Computed values

Task: estimate the r2SCAN meta-GGA result for tetragonal WPd<sub>2</sub>Cu (space group P4/mmm, tetragonal).
Answer: free-carrier plasma frequency 6.05 eV, Fermi velocity v<sub>F</sub> (rms) 6.58 ×10⁵ m/s, ρ·λ 9.61 ×10⁻¹⁶ Ω m², minimum unscreened plasma frequency 5.61 eV, maximum Drude plasma frequency 6.25 eV and product of resistivity and electron mean free path along the most favourable axis 9.01 ×10⁻¹⁶ Ω m²

Task: estimate the r2SCAN meta-GGA result for Ag2AuAl (space group C2/m).
Answer: free-carrier plasma frequency 7.83 eV, Fermi velocity v<sub>F</sub> (rms) 12.8 ×10⁵ m/s, ρ·λ 10.5 ×10⁻¹⁶ Ω m², minimum unscreened plasma frequency 7.16 eV, maximum Drude plasma frequency 8.21 eV and product of resistivity and electron mean free path along the most favourable axis 9.80 ×10⁻¹⁶ Ω m²

Task: estimate the r2SCAN meta-GGA result for tetragonal Ti<sub>4</sub>VAu<sub>3</sub> (space group P4/mmm, tetragonal).
Answer: free-carrier plasma frequency 3.80 eV, Fermi velocity v<sub>F</sub> (rms) 3.08 ×10⁵ m/s, ρ·λ 12.2 ×10⁻¹⁶ Ω m², minimum unscreened plasma frequency 2.36 eV, maximum Drude plasma frequency 4.34 eV and product of resistivity and electron mean free path along the most favourable axis 9.63 ×10⁻¹⁶ Ω m²

Task: estimate the r2SCAN meta-GGA result for HgCd2 (space group I4/mmm).
Answer: free-carrier plasma frequency 7.76 eV, Fermi velocity v<sub>F</sub> (rms) 13.5 ×10⁵ m/s, ρ·λ 11.4 ×10⁻¹⁶ Ω m², minimum unscreened plasma frequency 7.62 eV, maximum Drude plasma frequency 7.83 eV and product of resistivity and electron mean free path along the most favourable axis 11.3 ×10⁻¹⁶ Ω m²

Q: What does r2SCAN meta-GGA give for Pd12Cu6Ga (space group R-3)?
A: The free-carrier plasma frequency is 3.44 eV, the Fermi velocity v<sub>F</sub> (rms) is 3.08 ×10⁵ m/s, the ρ·λ is 17.5 ×10⁻¹⁶ Ω m², the minimum unscreened plasma frequency is 3.00 eV, the maximum Drude plasma frequency is 4.18 eV and the product of resistivity and electron mean free path along the most favourable axis is 12.5 ×10⁻¹⁶ Ω m².

Q: What does r2SCAN meta-GGA give for monoclinic PdSiSb (space group P2<sub>1</sub>/c, monoclinic)?
A: The free-carrier plasma frequency is 1.52 eV, the Fermi velocity v<sub>F</sub> (rms) is 5.09 ×10⁵ m/s, the ρ·λ is 116 ×10⁻¹⁶ Ω m², the minimum unscreened plasma frequency is 1.45 eV, the maximum Drude plasma frequency is 1.62 eV and the product of resistivity and electron mean free path along the most favourable axis is 98.5 ×10⁻¹⁶ Ω m².

Q: What does r2SCAN meta-GGA give for trigonal Hf<sub>2</sub>Rh<sub>3</sub>Al (space group P-3m1, trigonal)?
A: The free-carrier plasma frequency is 2.59 eV, the Fermi velocity v<sub>F</sub> (rms) is 2.74 ×10⁵ m/s, the ρ·λ is 22.3 ×10⁻¹⁶ Ω m², the minimum unscreened plasma frequency is 2.40 eV, the maximum Drude plasma frequency is 2.69 eV and the product of resistivity and electron mean free path along the most favourable axis is 20.9 ×10⁻¹⁶ Ω m².

Task: estimate the r2SCAN meta-GGA result for rhombohedral KMo<sub>6</sub>S<sub>8</sub> (space group R-3, rhombohedral).
Answer: free-carrier plasma frequency 1.41 eV, Fermi velocity v<sub>F</sub> (rms) 1.68 ×10⁵ m/s, ρ·λ 45.6 ×10⁻¹⁶ Ω m², minimum unscreened plasma frequency 1.38 eV, maximum Drude plasma frequency 1.42 eV and product of resistivity and electron mean free path along the most favourable axis 45.1 ×10⁻¹⁶ Ω m²